First-principles data

Calculations on Nb3 Sn2 V4 in P-3m1, trigonal with PET-MAD-S 1.6 (machine-learned potential) yield a formation enthalpy of -0.09 eV atom⁻¹. With r2SCAN, we obtain for La1 Mg8 in I4/mmm, tetragonal a formation enthalpy of -0.03 eV atom⁻¹. Calculations on Hf1 Ir3 Sc2 in P4/mmm, tetragonal with LDA (remark: doubtful: it includes the strain energy of another functional's geometry) yield a formation enthalpy of -1.01 eV atom⁻¹. With SOGGA, we obtain for Cl4 Cu3 Li1 in I-42m, tetragonal a formation enthalpy of -0.73 eV atom⁻¹. Calculations on Bi1 Ca1 O3 in P21/c, monoclinic with MACE-MPA-0 (machine-learned potential) yield a formation enthalpy of -2.01 eV atom⁻¹. With PBEsol, we obtain for Cd4SnGe3As8 in C2 a formation enthalpy of -0.06 eV atom⁻¹. Calculations on Ru2Te3 in R-3 with PBEsol yield a formation enthalpy of -0.12 eV atom⁻¹. With rev-vdW-DF2, we obtain for a 2D sheet of As1 S1 Si1 in P-1, triclinic (1 layer thick) a formation enthalpy of -0.26 eV atom⁻¹. Calculations on Fe3Al2Si in P63/mmc with r2SCAN yield a formation enthalpy of -0.25 eV atom⁻¹. With LDA, we obtain for Al1 Cu2 Ni1 in I-4m2, tetragonal a formation enthalpy of -0.31 eV atom⁻¹. Calculations on Nb3 S8 Ta1 in Immm, orthorhombic with HSE06 yield a formation enthalpy of -0.97 eV atom⁻¹. With MACE-MPA-0+D3(BJ) (machine-learned potential), we obtain for Sb2 Se1 Te2 in P-1, triclinic a formation enthalpy of -0.19 eV atom⁻¹. With PET-MAD-S 1.6 (machine-learned potential), we obtain for CdZn4Se4Te in Imm2 a formation enthalpy of -0.78 eV atom⁻¹. Calculations on Ag5 Au6 Cu1 in Immm, orthorhombic with r2SCAN yield a formation enthalpy of -0.06 eV atom⁻¹. Calculations on Co2 Fe6 Ni1 Pt1 in P4mm, tetragonal with optPBE-vdW (remark: doubtful: it includes the strain energy of another functional's geometry) yield a formation enthalpy of -0.02 eV atom⁻¹. With HSE06, we obtain for Al3 Cu1 Hf1 Ni1 Pd1 Zr2 in Pm, monoclinic a formation enthalpy of -0.67 eV atom⁻¹. With r2SCAN, we obtain for a sheet of WO2Cl2 in Cc (1 layer) (remark: doubtful: it includes the strain energy of another functional's geometry) a formation enthalpy of -1.78 eV atom⁻¹. Calculations on Br1 Cs2 F2 I3 Ru1 in Fmm2, orthorhombic with SevenNet-0 (machine-learned potential) (remark: doubtful: it relaxed to a cell whose proportions differ from the given one's by over 8%) yield a formation enthalpy of -1.34 eV atom⁻¹. Calculations on Mg3 Rh4 W1 in I4/mmm, tetragonal with HSE06 (remark: doubtful: it includes the strain energy of another functional's geometry) yield a formation enthalpy of -0.59 eV atom⁻¹. Calculations on Ba2 Na1 O6 Ru1 in Fm-3m, cubic with PBEsol yield a formation enthalpy of -1.92 eV atom⁻¹. Calculations on γ-Ba4Ta2O9 in P63/m, hexagonal with rMS-RPBEl (remark: doubtful: it includes the strain energy of another functional's geometry) yield a formation enthalpy of -2.84 eV atom⁻¹. With PET-MAD-S 1.6 (machine-learned potential), we obtain for Bi1 P1 Ti2 in P63/mmc, hexagonal a formation enthalpy of -0.88 eV atom⁻¹. With mBEEF, we obtain for Cd1 Cu3 Ga1 Mg1 in P63mc, hexagonal (remark: doubtful: it includes the strain energy of another functional's geometry) a formation enthalpy of -0.23 eV atom⁻¹. Calculations on Sr3V2O8 in R-3m with MS0 (remark: doubtful: it includes the strain energy of another functional's geometry) yield a formation enthalpy of -3.04 eV atom⁻¹.